Calculated properties

With DFT-r2SCAN, we obtain for P42/mnm SnO2 with [Br_O] = 1.7×10²¹ cm⁻³ (3.12% of O sites) (periodic array of neutral dopants, at the undoped r2SCAN lattice, site symmetry m, no spin-orbit coupling) (remark: the same calculation in HSE06 missed its lab check; another form is close in energy, and other methods may prefer it) a calculated Δ(E_C − E_V) on doping for the host-like band edges of 0.006 eV.
With HSE06 (relaxed in HSE06), we obtain for O at an interstitial site in amorphous In-Zn oxide (In:Zn = 5:1 at. ratio) (at a site where it rests at charge 0 as a peroxide ion, with O bonded to Zn at 2.05 Å, In at 2.30 Å, In at 2.37 Å, and O bonded to In at 2.12 Å, In at 2.23 Å, In at 2.39 Å) (remark: a learned potential made the glass; not checked against measurements, and a related check on crystals missed; one site in one model) a transition level ε(0/2-) measured from the VBM of 1.39 eV.